* amorphous Ga-Zn-O with Ga:Zn = 2:1, Ga atom (neighbours O at 1.80, 1.83 and 1.91 Å; H at 1.68 Å; nearest metal Ga at 2.71 Å; 1.68 Å from the defect) at an O vacancy holding one H (charge +1; as H on metal; the missing O was bonded to 3 Ga; nearest metals Ga at 1.6 Å, Ga at 2.2 Å, Ga at 2.7 Å, Zn at 3.2 Å and Ga at 3.5 Å): LAK on r2SCAN geometries (remark: such values missed their lab check; a learned potential made the glass; the sign means little, as η is near 1) nuclear quadrupole coupling constant C_Q of ⁷¹Ga -17.8 MHz, electric field gradient asymmetry parameter 0.98
* amorphous In-Ga-O with In:Ga = 1:2, Ga atom (bonded to 4 O; 3.92 Å from the defect) at an O vacancy (charge 0; the missing O was bonded to 2 In and 2 Ga; nearest metals In at 1.8 Å, Ga at 2.1 Å, Ga at 2.1 Å, In at 2.6 Å and Ga at 3.3 Å): r²SCAN (remark: such values missed their lab check; a learned potential made the glass; the sign means little, as η is near 1) nuclear quadrupole coupling constant C_Q of ⁷¹Ga 14.5 MHz, electric field gradient asymmetry parameter 0.92
* amorphous Ga-Zn-O with Ga:Zn = 1:1, Ga atom (neighbours O at 1.86, 1.89, 2.02 and 2.21 Å; H at 1.59 Å; nearest metal Ga at 2.84 Å; 1.59 Å from the defect) at an O vacancy holding two H (charge 0; as two H on metals; the missing O was bonded to 2 Ga and 1 Zn; nearest metals Ga at 1.8 Å, Ga at 2.1 Å, Zn at 2.1 Å, Ga at 3.5 Å and Zn at 3.7 Å): r²SCAN (remark: such values missed their lab check; a learned potential made the glass; the sign means little, as η is near 1) nuclear quadrupole coupling constant C_Q of ⁷¹Ga 24.0 MHz, electric field gradient asymmetry parameter 0.91
* amorphous In-Ga-Zn-O (In:Ga:Zn = 3:2:1), Ga atom (bonded to 4 O at 1.81 to 1.86 Å), defect-free, quenched sample 6: HSE06 on r2SCAN geometries (remark: such values missed their lab check; a learned potential made the glass) nuclear quadrupole coupling constant C_Q of ⁷¹Ga 14.5 MHz
* amorphous In-Ga-Zn-O (In:Ga:Zn = 1:3:2), Ga atom (bonded to 4 O; 2.88 Å from the defect) at interstitial H (charge +1; as a hydroxyl; nearest metals Ga at 2.4 Å, Zn at 2.6 Å, Ga at 2.7 Å, Ga at 2.9 Å and Zn at 3.0 Å): LAK on r2SCAN geometries (remark: such values missed their lab check; a learned potential made the glass) nuclear quadrupole coupling constant C_Q of ⁷¹Ga 16.2 MHz
* amorphous In-Ga-Zn-O (In:Ga:Zn = 2:3:1), Ga atom (neighbours O at 1.82, 1.86, 1.88 and 1.91 Å; nearest metal Zn at 2.98 Å; 2.56 Å from the defect) at interstitial H (charge +1; as a hydroxyl; nearest metals Ga at 2.4 Å, Ga at 2.5 Å, Ga at 2.6 Å, In at 2.8 Å and Zn at 2.8 Å): r²SCAN (remark: such values missed their lab check; a learned potential made the glass) nuclear quadrupole coupling constant C_Q of ⁷¹Ga 34.9 MHz, electric field gradient asymmetry parameter 0.50
* amorphous In-Ga-Zn-O (In:Ga:Zn = 1:4:1), Ga atom (bonded to 4 O; 3.84 Å from the defect) at an O vacancy (charge 0; the missing O was bonded to 1 In and 3 Ga; nearest metals Ga at 1.5 Å, Ga at 2.0 Å, Ga at 2.4 Å, In at 2.5 Å and Ga at 3.2 Å): r²SCAN (remark: such values missed their lab check; a learned potential made the glass) nuclear quadrupole coupling constant C_Q of ⁷¹Ga 13.8 MHz, electric field gradient asymmetry parameter 0.76
* amorphous In-Ga-Zn-O (In:Ga:Zn = 3:1:2), Ga atom (bonded to 4 O; 2.27 Å from the defect) at interstitial H (charge -1; as a hydroxyl; nearest metals Ga at 2.3 Å, Zn at 2.6 Å, In at 2.7 Å, Ga at 2.8 Å and In at 2.8 Å): LAK on r2SCAN geometries (remark: such values missed their lab check; a learned potential made the glass; it may ionize in a larger cell; metals trap two of the electrons, and in HSE06 such forms are almost never as stable as charge +1; the sign means little, as η is near 1) nuclear quadrupole coupling constant C_Q of ⁷¹Ga 13.2 MHz